[PBEsol on r²SCAN+rVV10 geometries] t-ZrO₂ (101) slab in vacuum (P42/nmc, 6 cation layers), orientation indexed to a 3.6 × 3.6 × 5.2 Å cell, clean slab, 1 substitutional Hf at Zr sites in each 45 Å² lateral cell, dopants in cation layer 1 from the surface (remark: not checked against measurements): solution energy (taking up monoclinic HfO2 and giving off monoclinic ZrO2) = 0.140 eV per Hf, change on doping in the vacuum-level step (face near the dopants minus far face) = 0.04 eV